When the reaction Hf(NMe2)4 → HfC8H24N4(H2)* (in which the surface's O-H bond parts, with what it took from the surface in brackets; Hf(NMe2)4 = tetrakis(dimethylamido)hafnium) at a full inhibitor layer of trimethoxy(propyl)silane (bound by Si(nPr)(OMe)3 + H* → SiC5H13O2* + CH4O; 1.6 per nm²), less one molecule per cell, on a-Ta2O5 slab with 4.7 surface OH per nm² (1.27 nm² of surface per supercell) is calculated with HSE06-D3(BJ)//r2SCAN+rVV10 (remark: not checked against measurements; one patch of a glass that a learned potential made; the slab has a lower form), the reaction energy before product desorption, relative to the separated reactants is -1.78 eV.
We ran rev-vdW-DF2 on Al(N(CH3)2)Br2* → Al(N(CH3)2)Br* + Br* on the Al-terminated Al3Ta(110) surface (remark: this method puts whole depositions too far uphill) and found that its surface reaction energy ΔE, each adsorbate in its own cell is 0.41 eV.
We ran RPBE//rev-vdW-DF2 on the reaction MeCpH* → (MeCp)* + H* on Ru(0001) (MeCpH: 1-methylcyclopentadiene) (remark: not checked against measurements) and found that its surface reaction energy ΔE, each adsorbate in its own cell is -0.59 eV.
We ran rev-vdW-DF2//r2SCAN+rVV10 on the reaction O-H* + Mo(NMe2)4 → O-Mo(NMe2)3* + HNMe2 (Mo(NMe2)4 = tetrakis(dimethylamido)molybdenum) at a full inhibitor layer of (dimethylamino)trimethylsilane (bound by SiMe3(NMe2) + H* → SiC3H9* + C2H7N; 2.8 per nm²) on a-SiO2 slab with 4.1 surface OH per nm² (1.45 nm² of surface per supercell) (remark: not checked against measurements; one patch of a glass that a learned potential made; the slab has a lower form) and found that its reaction energy before product desorption, relative to the separated reactants is 1.52 eV and its E(separated products) − E(separated reactants) is 0.95 eV.